According to optB88-vdW, the (100) surface of PtPdGeSi (Pmn21) (5.4 Å film) (remark: doubtful: it includes the strain energy of another functional's geometry) has a surface energy of 1.50 J/m^2.
At the DFT (PBEsol) level, the (010) surface plane of PbSi3CGe3 (Cm) (11.5 Å thin film) shows a surface energy of 0.79 J/m^2.
At the DFT (PBE) level, the (100) surface plane of NbPSe (Immm) (6.9 Å thin film) (remark: doubtful: it includes the strain energy of another functional's geometry) shows a surface energy of 1.16 J/m^2.
According to DFT (r2SCAN), the (0001) surface plane of Mn3Pt (P6_3/mmc) (5.9 Å thin film) (remark: doubtful) has a surface energy of 2.97 J/m^2.
At the MACE-MPA-0 (machine-learned potential) level, the (100) surface of TiNbO4 (I-4m2) (5.9 Å film) shows a surface energy of 0.77 J/m^2.
In the lab, Ti (P63/mmc) shows a mean surface energy of 1.7 J/m². At the DFT (PBEsol) level, the (0001) surface plane of titanium (P6/mmm) (9.3 Å thin film) shows a surface energy of 2.05 J/m^2.
At the DFT (PBEsol) level, the (101) surface plane of C16 Zr2Fe (4.2 Å thin film) shows a surface energy of 1.88 J/m^2.
According to DFT (PBEsol), the (10-10) surface plane of Mg2Sc (P6_3/mmc) (8.3 Å thin film) has a surface energy of 0.92 J/m^2.
According to DFT (PBEsol), the (001) surface plane of β-tin(II) telluride (9.4 Å thin film) has a surface energy of 0.28 J/m^2.
According to DFT (PBEsol), the (110) surface plane of B1 sodium hydride (11.9 Å thin film) (remark: doubtful: it includes the strain energy of another functional's geometry) has a surface energy of 0.50 J/m^2.
At the PET-MAD-S 1.6 (machine-learned potential) level, the (001) surface plane of Sc2SnO5 (Cmcm) (15.7 Å thin film) shows a surface energy of 1.53 J/m^2.
At the DFT-LDA level, the (001) surface of AgO4I (I41/a) (5.8 Å film) (remark: doubtful: this method may have relaxed the cell to another structure than the given one) shows a surface energy of 0.45 J/m^2.